{"compound": "FeTlB₂O₆", "space_group": "R3̄", "system": "on the lattice of InFeB2O6", "method": "r2SCAN", "net magnetic moment [μB/atom]": 0.50}
{"compound": "Be4IrIn", "space_group": "F-43m", "method": "r2SCAN", "remark": "doubtful: the gap is so narrow that the bands may be inverted", "mean electron effective mass [m_e]": 2.46}
{"compound": "HfCo₂Ge₂", "space_group": "I4/mmm", "method": "mBEEF", "calculated band gap [eV]": 0.00}
{"compound": "In₂AgAsS₂", "space_group": "I4̄m2", "method": "r2SCAN", "volume [Å³/atom]": 25.9}
{"compound": "ordered Cd₀.₂Zn₀.₈Se₀.₈Te₀.₂", "space_group": "Imm2", "system": "at 1.5 GPa", "method": "PBEsol", "lowest optical phonon at the zone centre (negative if imaginary) [cm⁻¹]": 32.19}
{"compound": "Ni4W", "space_group": "I4/m", "method": "HSE06", "formation energy [eV/atom]": 0.06}
{"compound": "CuV₃Hf₂", "space_group": "R3̄m", "method": "MACE-MPA-0 (machine-learned potential)", "lowest optical phonon at the zone centre (negative if imaginary) [cm⁻¹]": 65.67}
{"compound": "LiNbO3-type zinc metatitanate", "system": "-3% biaxial strain in the (0001) plane", "method": "PBEsol", "lowest optical phonon at the zone centre (negative if imaginary) [cm⁻¹]": 136.2, "mean electronic relative permittivity": 6.131, "long-wavelength refractive index (mean over directions)": 2.476, "birefringence (extraordinary less ordinary index)": -0.072}
{"compound": "Pb₂AgLiBr₆", "space_group": "R3", "method": "TASK", "remark": "doubtful", "hole mass (harmonic mean over directions) [m_e]": 3.242}
{"compound": "BaNi3Li2", "space_group": "P6/mmm", "method": "r2SCAN", "formation energy [eV/atom]": 0.14}
{"compound": "SnAgAu", "space_group": "F4̄3m", "method": "N12", "remark": "without LO-TO splitting", "highest zone-center phonon frequency [cm-1]": 134}
{"compound": "Sn₃Tl₇", "space_group": "C2/m", "method": "r2SCAN", "density of states within about 0.2 eV of the Fermi level [states/eV per atom]": 0.410}
{"compound": "ScPtCuZn", "space_group": "I-4m2", "system": "on the lattice of ScPtPdZn", "method": "MACE-MPA-0 (machine-learned potential)", "lowest optical phonon at the zone centre (negative if imaginary) [cm⁻¹]": 86.79}
{"compound": "HgAs₂", "space_group": "Pna2₁", "method": "HSE06", "remark": "doubtful", "hole mass (harmonic mean over directions) [m_e]": 0.326}
{"compound": "PtRhMo₂", "space_group": "Pmmm", "method": "PBEsol", "volume [Å³/atom]": 14.6}
{"compound": "MnP-type NiSi", "space_group": "Pnma", "system": "-3% uniaxial strain along [001], other dimensions held", "method": "BEEF-vdW", "density of states within about 0.2 eV of the Fermi level [states/eV per atom]": 0.270, "energy relative to the unstrained cell [meV/atom]": 8.193, "uniaxial stress, positive in tension [GPa]": -7.216}